Ba2TiPbO6 (P4/mmm)
functional: SevenNet-0 (machine-learned potential)
volume: 15 Å³/atom

NaCl-type VO
functional: PBE
remark: doubtful: the cell is unstable against strain in DFT
elastic constant C11: 453.1 GPa
elastic constant C12: 139.6 GPa
elastic constant C44: -79.42 GPa

Pd3CoGe2Si2 (Pm)
functional: PBEsol
volume: 14 Å³/atom

AlYScN3 (P3m1)
functional: GW (G₀W₀@PBE)
calculated band gap: 1.1 eV

BaSr3Si4N8 (Cm), -1.5% biaxial strain in the (001) plane
functional: PBEsol
lattice constant a: 10.93 Å
lattice constant b: 5.445 Å
lattice constant c: 7.379 Å
density: 4.723 g/cm³
mean distance to the nearest neighbour: 1.950 Å
shortest distance from Sr to its first shell of neighbours: 2.603 Å

CuNiAl (P3m1)
functional: r²SCAN
calculated band gap: 0.0 eV

SnGe3 (P-4m2), +1% strain applied along the [110] axis
functional: PBEsol
lattice constant a: 4.178 Å
lattice constant c: 5.895 Å
density: 5.432 g/cm³
mean distance to the nearest neighbour: 2.528 Å
shortest distance from Sn to its first shell of neighbours: 2.618 Å
longest distance from Sn to its first shell of neighbours: 2.618 Å

delta-Sb2Te, (0001) in-plane biaxial strain of +1%
functional: r²SCAN+rVV10
calculated band gap: 0.0 eV

A-type Y2O3 (P-3m1)
functional: LDA
calculated smallest direct gap: 4.276 eV
lab value: Y2O3 (Ia-3): band gap 5.6 eV (approximate)

ZrW3Si4 (Cmc21), on the lattice of ZrTi3Si4
functional: r²SCAN
density of states within about 0.4 eV of the Fermi level: 0.564 states/eV per atom

Ga5In3Se6S2 (P3m1), (0001) in-plane biaxial strain of +1%
functional: rev-vdW-DF2
calculated band gap: 0.4 eV

GaSb2P2As (P3m1)
functional: PBE
remark: doubtful: it relaxed to a cell whose proportions differ from the given one's by over 8%; without LO-TO splitting
highest zone-center phonon: 343 cm-1